1. SnGeSe2 (space group Pmc21), neutral Se vacancy (next to 1 Ge and 2 Sn), 32-atom cell, from the pure elements: r²SCAN (remark: doubtful: it includes the strain energy of another functional's geometry) formation energy 2.37 eV
2. NaMnO₂ (sodium manganese(III) oxide) (space group P1̄), neutral vacant manganese site, 24-atom supercell, elemental reference states: GGA-PBE (remark: doubtful: it includes the strain energy of another functional's geometry) formation energy 3.74 eV
3. VSeTe (space group P-6m2), neutral Te-on-Se antisite, 24-atom cell, from the pure elements: PBE+D3(BJ) formation energy 0.57 eV
4. NbSSe (space group P3m1), neutral copper at an interstitial site, 36-atom supercell, elemental reference states: r²SCAN (remark: doubtful: it includes the strain energy of another functional's geometry) formation energy -0.40 eV
5. YCdInO4 (space group R3m), neutral In vacancy, 28-atom cell, from the pure elements: MACE-MPA-0 (machine-learned potential) formation energy 7.19 eV
6. rutile-type silicon dioxide, neutral vacant silicon site, 24-atom host supercell, Si-rich regime: MACE-MPA-0 (machine-learned potential) formation energy 13.46 eV
7. HfZrTi2O8 (space group P2), neutral Hf-on-Ti antisite (site 1 of 2), 36-atom cell, from the pure elements: PET-OMat-S (machine-learned potential) formation energy -1.51 eV
8. HfTiO4 (space group P21/m), neutral F interstitial, 24-atom cell, from the pure elements: GGA-PBEsol formation energy -0.71 eV